First-principles data

We ran HSE06 with spin–orbit coupling on the SiGe (Ge content 87.5%)/SiGe (Ge content 25%) heterojunction, coherently strained to (001)-oriented Si₀.₃₇₅Ge₀.₆₂₅ and found that its electron barrier from the first layer into the second is -0.518 eV, its hole barrier from the first layer into the second is 0.472 eV, its calculated first layer's gap is 0.834 eV and its calculated second layer's gap is 0.789 eV. When GaAs0.6875Sb0.3125/AlAs on AlAs(001) is calculated with HSE06 with spin–orbit coupling, the electron barrier from the first layer into the second is 0.0330 eV, the hole barrier from the first layer into the second is 1.06 eV, the calculated first layer's gap is 0.900 eV and the calculated second layer's gap is 1.99 eV. When the GeSn (Sn content 6.25%)/SiGe (Ge content 37.5%) heterojunction, coherently strained to (001)-oriented Si₀.₃₁₂₅Ge₀.₆₈₇₅ is calculated with HSE06 with spin–orbit coupling, the electron barrier from the first layer into the second is -0.348 eV, the hole barrier from the first layer into the second is 0.641 eV, the calculated first layer's gap is 0.512 eV and the calculated second layer's gap is 0.805 eV. We ran HSE06 with spin–orbit coupling on the In₀.₇₅Ga₀.₂₅As₀.₅₆₂₅P₀.₄₃₇₅/In₀.₅₆₂₅Al₀.₁₈₇₅Ga₀.₂₅P heterojunction, coherently strained to (001)-oriented InP and found that its electron barrier from the first layer into the second is 0.539 eV, its hole barrier from the first layer into the second is 0.200 eV, its calculated first layer's gap is 0.894 eV and its calculated second layer's gap is 1.63 eV. We ran a dielectric-dependent hybrid with spin–orbit coupling on the β-Ga₂O₃/β-(Al₀.₇₅In₀.₂₅)₂O₃ heterojunction, coherently strained to (001)-oriented β-Ga₂O₃ and found that its electron barrier from the first layer into the second is 0.813 eV, its calculated first layer's gap is 5.04 eV and its calculated second layer's gap is 6.11 eV. We ran HSE06 with spin–orbit coupling on the InGaAs (In content 87.5%)/In₀.₂₅Al₀.₇₅As₀.₅₆₂₅Sb₀.₄₃₇₅ heterojunction, coherently strained to (001)-oriented In₀.₆₂₅Al₀.₃₇₅As and found that its electron barrier from the first layer into the second is 1.17 eV, its hole barrier from the first layer into the second is 0.00151 eV, its calculated first layer's gap is 0.362 eV and its calculated second layer's gap is 1.53 eV. We ran HSE06 with spin–orbit coupling on the SiGe (Ge content 65.625%)/silicon heterojunction, coherently strained to (110)-oriented Si and found that its electron barrier from the first layer into the second is -0.130 eV, its hole barrier from the first layer into the second is 0.712 eV, its calculated first layer's gap is 0.541 eV and its calculated second layer's gap is 1.12 eV. We ran a dielectric-dependent hybrid with spin–orbit coupling on the lead titanate/NaTa₀.₂₅Sb₀.₇₅O₃ heterojunction, coherently strained to (001)-oriented CaTiO₃ (remark: this method failed a lab check: barrier for electrons) and found that its electron barrier from the first layer into the second is 0.387 eV. When the germanium/magnesium sulfide heterojunction, coherently strained to (110)-oriented Ge is calculated with HSE06 with spin–orbit coupling (remark: this method failed a lab check: barrier for electrons), the electron barrier from the first layer into the second is 0.501 eV. When the cadmium selenide/Cd₀.₅₆₂₅Mg₀.₄₃₇₅S₀.₆₈₇₅Se₀.₃₁₂₅ heterojunction, coherently strained to (001)-oriented Zn₀.₁₂₅Cd₀.₈₇₅Se is calculated with HSE06 with spin–orbit coupling, the electron barrier from the first layer into the second is 0.599 eV, the hole barrier from the first layer into the second is 0.530 eV, the calculated first layer's gap is 1.37 eV and the calculated second layer's gap is 2.50 eV. We ran HSE06 with spin–orbit coupling on the germanium/Si₀.₆₈₇₅Ge₀.₁₈₇₅Sn₀.₁₂₅ heterojunction, coherently strained to (110)-oriented Si₀.₁₈₇₅Ge₀.₈₁₂₅ and found that its electron barrier from the first layer into the second is -0.238 eV, its hole barrier from the first layer into the second is 0.396 eV, its calculated first layer's gap is 0.662 eV and its calculated second layer's gap is 0.821 eV. When the LaAl₀.₇₅Ga₀.₂₅O₃/Ba₀.₅Sr₀.₅TiO₃ heterojunction, coherently strained to (001)-oriented SrTiO₃ is calculated with a dielectric-dependent hybrid with spin–orbit coupling (remark: this method failed a lab check: barrier for electrons), the electron barrier from the first layer into the second is -1.95 eV. When the InGaAs (In content 87.5%)/AlAsSb (Sb content 75%) heterojunction, coherently strained to (001)-oriented In₀.₃₇₅Al₀.₆₂₅As is calculated with HSE06 with spin–orbit coupling, the electron barrier from the first layer into the second is 0.943 eV, the hole barrier from the first layer into the second is -0.159 eV, the calculated first layer's gap is 0.376 eV and the calculated second layer's gap is 1.16 eV. When the In₀.₄₃₇₅Ga₀.₅₆₂₅As₀.₆₈₇₅P₀.₃₁₂₅/InAlP (In content 50%) heterojunction, coherently strained to (001)-oriented GaAs is calculated with HSE06 with spin–orbit coupling, the electron barrier from the first layer into the second is 0.313 eV, the hole barrier from the first layer into the second is 0.749 eV, the calculated first layer's gap is 1.14 eV and the calculated second layer's gap is 2.20 eV. When In0.875Ga0.125As/In0.5Al0.25Ga0.25As on In0.625Al0.375As(001) is calculated with HSE06 with spin–orbit coupling, the electron barrier from the first layer into the second is 0.384 eV, the hole barrier from the first layer into the second is 0.186 eV, the calculated first layer's gap is 0.362 eV and the calculated second layer's gap is 0.932 eV. We ran HSE06 with spin–orbit coupling on In0.5625Al0.3125Ga0.125As/In0.5625Al0.4375P on InP(001) and found that its electron barrier from the first layer into the second is 0.403 eV, its hole barrier from the first layer into the second is 0.367 eV, its calculated first layer's gap is 1.07 eV and its calculated second layer's gap is 1.84 eV.